Formula & System & Method & Remark & Result \\
\hline
SiHF$_{3}$ on Si-terminated hexagonal MoSi$_{2}$(10$\bar{1}$1) & - & r2SCAN+rVV10//rev-vdW-DF2 & the same calculation in rev-vdW-DF2 missed its lab check & E$_{ad}$ (negative = bound) -0.27 eV; reaction energy to form it from the gases HF, SiH$_{4}$ and H$_{2}$ -4.42 eV \\
CoCp(CO)2 adsorbed on amorphous Al2O3 with 7.2 OH per nm² & coverage 0.90 per nm², intact & ωB97M-V//r2SCAN+rVV10 & not checked against measurements; one small patch, and a learned potential made the glass; the surface is metastable, as it has a lower form & energy of adsorption, negative when adsorption is favorable -0.90 eV \\
HfCl4 adsorbed on diamond(111), with one H on each top C atom & coverage 1.14 per nm², intact & CCSD(T)-corrected RPA+rSE//r2SCAN+rVV10 & not checked against measurements; the cluster correction is less sure than usual & energy of adsorption, negative when adsorption is favorable -0.37 eV \\
SiMe3F adsorbed on bare cubic TaN(100), distorted & coverage 0.65 per nm², intact & rev-vdW-DF2 & the same calculation in r2SCAN+rVV10 missed its lab check; the thin slab distorts; the surface is metastable, as it has a lower form; at best metastable, as a reacted form is lower in r2SCAN+rVV10 & energy of adsorption, negative when adsorption is favorable -0.71 eV \\
SiCl$_{4}$/chlorinated rutile-TiO$_{2}$(110) (Cl_t 2.6 nm⁻², Cl_br 2.6 nm⁻²) & coverage 0.87 per nm², intact & ωB97M-V//r2SCAN+rVV10 & not checked against measurements; depends on the slab's thickness & energy of adsorption, negative when adsorption is favorable -0.63 eV \\
C6H5NH2 adsorbed on bare W(110) & coverage 0.88 per nm², intact & RPA@PBEsol//r2SCAN+rVV10 & not checked against measurements; the RPA's k-mesh may be too coarse & energy of adsorption, negative when adsorption is favorable -3.18 eV \\
Rh(hfac)(CO)2 adsorbed on Rh(111) & hfac: hexafluoroacetylacetonate & r2SCAN+rVV10//rev-vdW-DF2 & the same calculation in rev-vdW-DF2 missed its lab check; the slab's lower magnetic state isn't used & E$_{ad}$ (negative = bound) -4.25 eV; E$_{form}$ (ref. Rh(s), CH$_{4}$(g), H$_{2}$O(g), HF(g), H$_{2}$(g)) 11.16 eV \\
CH3Cl adsorbed on Si-terminated PtSi(011) (axes b < a < c) & - & rev-vdW-DF2 & this method missed its lab check & E$_{ad}$ (negative = bound) -0.33 eV; reaction energy to form it from the gases CH$_{4}$, HCl and H$_{2}$ 0.51 eV \\
EtI adsorbed on hydroxylated monoclinic HfO2(-111), with 2.3 terminal OH and 2.3 bridging OH per nm² & coverage 0.76 per nm², intact & RPBE-D3//r2SCAN+rVV10 & not checked against measurements & energy of adsorption, negative when adsorption is favorable -0.72 eV \\
SOCl$_{2}$ on the Si(100)-(2×1):H surface, one H on every dimer atom & coverage 0.85 per nm², intact & r2SCAN+rVV10 & not checked against measurements; at best metastable, as a reacted form is lower in r2SCAN+rVV10 & energy of adsorption, negative when adsorption is favorable -0.34 eV \\
Ru(Me-amd)2(CO)2 adsorbed on Al-terminated RuAl(100) & Me-amd: N,N'-dimethylacetamidinate & rev-vdW-DF2 & this method missed its lab check & E$_{ad}$ (negative = bound) -2.19 eV; E$_{form}$ (ref. Ru(s), CH$_{4}$(g), NH$_{3}$(g), H$_{2}$O(g), H$_{2}$(g)) 10.96 eV \\
pyrrole adsorbed on amorphous Si2N2O with 1.7 NH2, 3.4 OH and 3.4 NH per nm² & coverage 0.85 per nm², intact & RPBE-D3//r2SCAN+rVV10 & not checked against measurements; one small patch, and a learned potential made the glass; the surface is metastable, as it has a lower form & energy of adsorption, negative when adsorption is favorable -0.71 eV \\